First-principles data

When the Va$_{Zr}$ (q = 0) defect in tetragonal Ir4 Mg3 Zr1 in P4/mmm (32-atom host supercell) is calculated with HSE, the density of states within about 0.4 eV of the Fermi energy is 0.335 states/eV per atom.

We ran MVS on monoclinic N3 Nb4 Ti2 in Cm and found that its density of states within about 0.4 eV of the Fermi energy is 0.372 states/eV per atom.

When the Mo$_{Fe}$ defect in tetragonal Ca1 Fe1 Ni1 Si2 in I$\bar{4}$m2 (on 1 of 5 sublattice sites) is calculated with GGA-PBEsol, the density of states within about 0.4 eV of the Fermi energy is 0.574 states/eV per atom.

We ran r2SCAN+SOC on the Va$_{Pd}$ (q = 0) defect (next to 1 Au and 11 Pd) in orthorhombic Au1 Pd4 in Immm (35-atom host supercell) and found that its density of states within about 0.4 eV of the Fermi energy is 1.414 states/eV per atom.

When SrCaGa4 in F-43m is calculated with r2SCAN+rVV10, the density of states within about 0.4 eV of the Fermi energy is 0.423 states/eV per atom.

We ran GGA-PBEsol on the Va$_{In}$ (q = 0) defect in hexagonal B2 In1 Ta3 in P6$_{3}$/mmc (36-atom host supercell) and found that its density of states within about 0.4 eV of the Fermi energy is 0.416 states/eV per atom.

We ran OFR2 on the Fe$_{Cu}$ defect (site 1 of 5) in trigonal Co3 Cu5 Ni2 in P3m1 (20% Fe-doped) and found that its density of states within about 0.4 eV of the Fermi energy is 0.806 states/eV per atom, its spin polarization near the Fermi level is -55.32 %, its total spin magnetic moment of the cell is 8.552 μB and its maximum local spin moment is 2.454 μB.

When the Va$_{Ti}$ (q = 0) defect in tetragonal Ta3 Ti1 in P4/mmm (32-atom host supercell) is calculated with r2SCAN+SOC, the density of states within about 0.4 eV of the Fermi energy is 1.292 states/eV per atom.

When a neutral Hf vacancy (next to 1 Cu and 7 Zn) in Hf6CuZn5 in C2/m (24-atom cell) is calculated with r2SCAN+SOC, the density of states within about 0.4 eV of the Fermi energy is 0.779 states/eV per atom.

We ran HSE on the H$_{i}$ (q = 0) defect in cubic Cu3 S4 Ti1 in P$\bar{4}$3m (32-atom host supercell) and found that its density of states within about 0.4 eV of the Fermi energy is 0.517 states/eV per atom.

We ran r²SCAN on the Zn$_{Cu}$ defect in orthorhombic Ag1 Al3 Cu1 Pt1 in Pmm2 (on 1 of 4 sublattice sites) and found that its density of states within about 0.4 eV of the Fermi energy is 0.380 states/eV per atom.

We ran r²SCAN on the Fe$_{Ni}$ defect (site 3 of 3) in monoclinic Ni5 Pt6 Si1 in C2/m (on 1 of 15 sublattice sites) (remark: doubtful) and found that its density of states within about 0.4 eV of the Fermi energy is 0.765 states/eV per atom and its total spin magnetic moment of the cell is 19.93 μB.

We ran HSE on triclinic Ba3 Cu4 Sb4 in P$\bar{1}$ (remark: doubtful) and found that its density of states within about 0.4 eV of the Fermi energy is 0.127 states/eV per atom.

When Hf substituting for Zr (site 3 of 3) in Zr5Ru in P4/mmm (1 in 20) is calculated with GGA-PBEsol, the density of states within about 0.4 eV of the Fermi energy is 1.106 states/eV per atom.

We ran GGA-PBEsol on trigonal Ca1 Cu6 Sb4 in P3 and found that its density of states within about 0.4 eV of the Fermi energy is 0.371 states/eV per atom.

We ran MN12-SX on hexagonal Ca1 Ga2 Pd4 Y1 in P$\bar{6}$m2 and found that its density of states within about 0.4 eV of the Fermi energy is 0.371 states/eV per atom.